Computed values

crystal; space group; case; method; remark; result
trigonal Mg3Sb2; -; substitutional O on the Sb site, growth conditions giving the lowest defect formation energy; r2SCAN+rVV10 with HSE06 band edges; -; "formation energy with Fermi level at valence band top (charge +1) 1.26 eV; formation energy with Fermi level at valence band top (charge 0) 1.88 eV; formation energy with Fermi level at valence band top (charge -1) 2.72 eV"
stannite-type Cu2HgSnS4; -; substitutional Al on the Sn site, growth conditions giving the lowest defect formation energy; r2SCAN with HSE06 band edges; -; "formation energy with Fermi level at valence band top (charge 0) 0.79 eV; formation energy with Fermi level at valence band top (charge -1) 0.82 eV"
TeSe5; No. 5; substitutional F on the Se site, direct coordinates 0.11 0.62 0.82, Wyckoff symbol 4c; DD-RSH-CAM; -; "transition level above valence band (+1/0) 0.40 eV; transition level below conduction band (+1/0) 0.94 eV; transition level above valence band (0/-1) 0.98 eV; transition level below conduction band (0/-1) 0.37 eV"
fluorite-type PtSn2; No. 225; dilute solid solution of manganese; r²SCAN; "it replaces Sn; with a chemical potential of -0.07 eV for the replaced atom"; heat of solution from its element -0.72 eV
silver cadmium indium sulfide (AgCdInS3); No. 8; Cd on the Ag site; HSE; -; "transition level above valence band (+1/0) 1.23 eV; transition level below conduction band (+1/0) 0.02 eV"
strontium tin selenide (Sr4SnSe5); No. 79; (100)-oriented surface, top layer SnSe, then SrSe, from the bulk band edges; HSE; -; ionization potential 4.90 eV
orthorhombic As2O5; -; Li at an interstitial site, assuming phase equilibrium with the bulk decomposition products; r2SCAN with HSE06 band edges; further charges may be stable; formation energy with Fermi level in mid gap -0.36 eV
copper magnesium oxide (CuMg4O5); No. 139; (001)-oriented surface, top layer MgO, then CuO and, on the other side, top layer MgO, then MgO, MgO and CuO; r²SCAN; -; "mean surface energy 1.05 J/m²; mean tensile surface stress averaged over directions 3.3 N/m"